## monoclinic Au2PdF8 [P21/c]
r2SCAN results
hole mass (at 18° from c): 24 m_e

## triclinic Cu3Mn2F12·12H2O [P-1]
r²SCAN+U results
hole mass (at 2° from c): 2.1 m_e
hole mass (at 15° from b): 18 m_e
hole mass (at 15° from the normal to the bc plane): 25 m_e